First-principles data

Formula, Symmetry, Method, Result
Pu2Rh3As, "R-3m, rhombohedral", r²SCAN, "electrons per atom (filled shells, Pu 6d) 2.3; band centre from the Fermi level (filled shells, Pu 6d) -3.08 eV; electrons per atom (filled shells, Pu 5f) 5.3; band centre from the Fermi level (filled shells, Pu 5f) -1.28 eV; electrons per atom (filled shells, Rh 4d) 8.2; band centre from the Fermi level (filled shells, Rh 4d) -2.84 eV"
NiMn2V3(PO4)6, "R3, rhombohedral", r²SCAN+U, "electrons per atom (filled shells, P 3p) 1.0; band centre from the valence band top (filled shells, P 3p) -6.02 eV; electrons per atom (filled shells, O 2p) 5.0; band centre from the valence band top (filled shells, O 2p) -3.85 eV"